Calculated properties

Hf2NbTl (Cmcm, #63)
functional: r2SCAN meta-GGA
theoretical density: 13.05 g/cm³
energy relative to competing phases: 41 meV per atom
energy of cohesion: 5.32 eV/atom
Fermi-level density of states: 0.88 per eV per atom

Sr3Ag4Sn4 (Immm)
functional: r²SCAN+rVV10
theoretical density: 6.48 g/cm³
energy of cohesion: 3.41 eV/atom
Fermi-level density of states: 0.404 per eV per atom

cubic antiperovskite Ca3SnN
functional: r2SCAN meta-GGA
theoretical density: 3.60 g/cm³
energy relative to competing phases: -2 meV per atom
energy of cohesion: 3.81 eV/atom
Fermi-level density of states: 0.60 per eV per atom

PtZnGa (Pnma, #62)
functional: MS2
theoretical density: 12.31 g/cm³
Fermi-level density of states: 0.24 per eV per atom

ZrOsH3 (Cmcm, #63)
functional: r²SCAN+rVV10
theoretical density: 10.62 g/cm³
energy relative to competing phases: 43 meV per atom
energy of cohesion: 4.71 eV/atom
Fermi-level density of states: 0.19 per eV per atom

La5GeTe4 (I4/m, #87)
functional: r²SCAN+rVV10
theoretical density: 6.39 g/cm³
energy relative to competing phases: 7 meV per atom
energy of cohesion: 5.26 eV/atom
Fermi-level density of states: 0.53 per eV per atom

MoTeSe (P-3m1, #164)
functional: rev-vdW-DF2
theoretical density: 7.32 g/cm³
energy relative to competing phases: 27 meV per atom

Y17Zr6VO36 (P1, #1)
functional: r2SCAN meta-GGA
theoretical density: 5.20 g/cm³
energy relative to competing phases: 91 meV per atom
energy of cohesion: 7.17 eV/atom

Cr2UO6 (P-31m)
functional: r²SCAN+U
theoretical density: 7.25 g/cm³
energy relative to competing phases: -17 meV per atom
observed: Cr2UO6 (phase not stated): density = 7.31 g/cm³ (calculated from X-ray cell, powder X-ray diffraction)

SrPd6HgBi4 (P-1)
functional: r2SCAN meta-GGA
theoretical density: 11.07 g/cm³
energy relative to competing phases: 49 meV per atom
energy of cohesion: 3.37 eV/atom
Fermi-level density of states: 0.39 per eV per atom

Ti3N (R-3c, #167)
functional: r2SCAN meta-GGA
theoretical density: 4.75 g/cm³
energy relative to competing phases: 27 meV per atom
energy of cohesion: 5.78 eV/atom
Fermi-level density of states: 0.75 per eV per atom

Ba2Sr6Ni (Fm-3m, #225)
functional: DFT (PBEsol)
theoretical density: 3.30 g/cm³
energy relative to competing phases: 4 meV per atom
Fermi-level density of states: 0.64 per eV per atom

Ni6GaSi (Fm-3m)
functional: r2SCAN meta-GGA
theoretical density: 8.71 g/cm³
energy relative to competing phases: 8 meV per atom
energy of cohesion: 4.78 eV/atom
Fermi-level density of states: 0.65 per eV per atom

wurtz-stannite AgCd2GaS4
functional: r2SCAN meta-GGA
theoretical density: 4.70 g/cm³
energy relative to competing phases: -1 meV per atom
energy of cohesion: 3.17 eV/atom
observed: density = 4.7557 g/cm³ (orthorhombic, X-ray density)

SrGeTeO6 (P312, #149)
functional: r2SCAN meta-GGA
theoretical density: 5.25 g/cm³
energy of cohesion: 4.74 eV/atom

ScIn3Se6 (R3)
functional: r2SCAN meta-GGA
theoretical density: 5.62 g/cm³
energy relative to competing phases: 58 meV per atom
energy of cohesion: 3.59 eV/atom